DFT results

According to DD-PBE0, Ca2O3Zn [Cmc2_1] has a calculated largest eigenvalue gap in the neighborhood of the Fermi level of 5.181 eV and a calculated energy of the lowest unoccupied state relative to the highest occupied state of 5.181 eV.
According to DD-RSH-CAM, CaRb2S4Zn2 [C2/m] has a calculated largest eigenvalue gap in the neighborhood of the Fermi level of 4.473 eV and a calculated energy of the lowest unoccupied state relative to the highest occupied state of 4.473 eV.
According to RS-DDH, SrMn2F6 [P-31m] has a calculated largest eigenvalue gap in the neighborhood of the Fermi level of 7.102 eV, a calculated energy of the lowest unoccupied state relative to the highest occupied state of 7.102 eV and a largest on-site spin moment of 4.481 μB.
At the HSE06 level, Sb on the Se site in Al2HgSeTe3 [P1] (1 in 5) shows a calculated largest eigenvalue gap in the neighborhood of the Fermi level of 1.026 eV, a calculated energy of the lowest unoccupied state relative to the highest occupied state of 1.026 eV, a total spin moment ms of the cell of 1 μB and a largest on-site spin moment of 0.342 μB.